Calculated properties

| Crystal | Space group | System | Method | Remark | Result |
|---|---|---|---|---|---|
| gas-phase reaction ScCl₃ + HBr → ScBrCl₂ + HCl | - | - | ωB97X-D3(BJ) | - | Sc-Br distance (new bond in the first product) 2.42 Å; Sc-Br Mayer bond order (new bond in the first product) 1.09; Hirshfeld charge on the Sc in the first product 0.66 e; H-Cl distance (new bond in the second product) 1.28 Å; H-Cl Mayer bond order (new bond in the second product) 0.99 |
| monoclinic HfO₂ | No. 14 | complex of a S atom occupying an O lattice site and a Nb atom occupying a Hf lattice site, charge 0, spin 1/2, on the O site with 3 Hf at a mean 2.08 Å, about C1 symmetry, nucleus: O with 1 Nb at 2.11 Å and 3 Hf at 2.15 to 2.24 Å, 2.11 Å from the atom with the most spin, the lower in isotropic coupling's size of 2 such | HSE | - | principal ¹⁷O hyperfine value (smallest in size) 2.36 MHz; principal ¹⁷O hyperfine value (middle in size) 2.71 MHz; principal ¹⁷O hyperfine value (largest in size) -6.45 MHz; core-polarization part of the isotropic ¹⁷O hyperfine coupling 0.75 MHz |
| a free-standing (100) film of 6 cation layers cut from polar orthorhombic (Pca21) ZrO2 | - | polar axis c, 1×2 cell, bare, doped with 1 Ce for Zr per 51 Å² cell, dopants in the second cation layer | r²SCAN on r²SCAN+rVV10 geometries | the same calculation in r2SCAN+rVV10 missed its lab check; the doped film is only metastable with the dopants in the middle | segregation energy from the film's middle (negative if favorable) -0.060 eV per Ce |
| the aqueous conversion of [Ce(C2H3O2)2(H2O)6]²⁺ (bicapped square antiprismatic, singlet, ligand bound by 4 carboxyl O) to [Ce(C2H3O2)2(H2O)5]²⁺ (capped square antiprismatic, singlet, ligand bound by 4 carboxyl O) | - | balanced by liquid water; ligand, in any protonation state: acetate | r²SCAN-D4/SMD//B3LYP-D4 with no outer waters | not checked against measurements | standard Gibbs energy change at 25 °C -1.8 kJ/mol |
| a single Pt adatom at an A step (with a square microfacet) of Hf(0001) | - | - | transition-state theory on RPBE with PBEsol's prefactor | the same calculation in r2SCAN+rVV10 missed its lab check on barriers; the slab's magnetism may be an artefact | rate per path of hopping on the terrace (25 °C) 210000 s⁻¹; rate per path of hopping on the terrace (100 °C) 5.4e+06 s⁻¹; rate per path of hopping on the terrace (250 °C) 2.2e+08 s⁻¹; rate per path of hopping on the terrace (400 °C) 1.7e+09 s⁻¹ |
| clean rhodium (111) surface | - | ordered monolayer of the phosphonic acid C6H2F5O3P (R-PO(OH)2 → RPO3H* + ½ H2, R = pentafluorophenyl), 3.22 molecules/nm², 2 per cell | rev-vdW-DF2 | this kind of calculation missed its lab check; such tilts were far too large | mean tilt of the tails from the surface normal 4 degrees |
| adsorbate-free cubic-phase TaN(100) with structural distortion | - | Cl atom (bonded to Si) of intact adsorbed SiCl4, θ = 0.65 nm⁻² | RPBE ΔSCF on r²SCAN+rVV10 geometries | not checked against measurements; the thin slab distorts; the surface is metastable, as it has a lower form; partly dissociated, with a bond stretched by over 18%; the slab is probably too thin, so it may be 0.4 eV off; at best metastable, as a reacted form is lower | core-level Cl 2p3/2 binding-energy shift (relative to Cl bonded to Si in gaseous SiCl4, after adding the adsorbate-free surface's work function) -3.70 eV |
| zinc-blende InP | No. 216 | W atom occupying an In lattice site, spin magnetic moments of 2 and 1 μB in charge states +1 and 0, respectively | HISS | - | mass-weighted displacement ΔQ between the charge states (+1/0) 1.39 amu^½ Å; largest displacement of an atom between the charge states (+1/0) 0.04 Å |
| amorphous In-Ga-Zn oxide (In:Ga:Zn = 2:1:3) | - | O atom (bonded to 1 In, 1 Ga and 2 Zn; 2.62 Å from the defect) at interstitial H (charge -1; as H on metal; nearest metals Zn at 1.6 Å, Zn at 1.7 Å, Zn at 2.8 Å, Zn at 2.8 Å and Ga at 3.0 Å) | HSE06 on r²SCAN geometries | such values missed their lab check; a learned potential made the glass; usually not the lowest form at this charge | quadrupole coupling C_Q of ¹⁷O 2.01 MHz |
| Cl-Si(111) with one Si-Cl bond on each topmost Si atom | - | recoil ejection of Si from the surface, kick along the outward normal to Si, 4 Si-Si bonds to the surface, 2.83 Å below the highest atom, 1.15 nm² cell at 0 K, one trajectory at 14.1 eV recoil | r²SCAN molecular dynamics | - | magnetic moment within the Si's atomic spheres (at 5.56 fs) 0.00 μB; magnetic moment within the Si's atomic spheres (at 11.5 fs) 0.00 μB; magnetic moment within the Si's atomic spheres (at 16.82 fs) 0.00 μB; magnetic moment within the Si's atomic spheres (at 23.93 fs) 0.18 μB; magnetic moment within the Si's atomic spheres (at 32.14 fs) 0.09 μB; magnetic moment within the Si's atomic spheres (at 39.62 fs) 0.02 μB |
| bilayer of GaSe-type GaInSe2 (Se-Ga-In-Se from the bottom) with its upper layer shifted 5/12 of the cell's long diagonal from AbbA AccA stacking | - | sites lettered from the bottom, anions in capitals, AbbA BaaB is at 1/3 | r²SCAN+rVV10 | not checked against measurements | energy relative to AbbA BaaB stacking 8.55 meV per unit cell; interlayer spacing between the facing atomic planes 3.297 Å; electrostatic potential step (vacuum above minus below) -487.4 mV |
| V_O near the interfaces of SiO₂ on polar-terminated Al₀.₂₅Ga₀.₇₅N | - | 1.0 Å into the amorphous SiO2 from interface 1, the metal face, (0001), of Al0.25Ga0.75N against SiO2, total charge +2, reaction: H in the O vacancy + H on a nearby anion → the vacancy + H2 | HSE06 + transition-state theory with a kT/h prefactor | one path at one site in one model; the H2 is bound to the site; not checked against measurements | log10 of the zero-point-corrected forward rate per second (at 125 °C) 2.6; log10 of the zero-point-corrected forward rate per second (at 400 °C) 7.1 |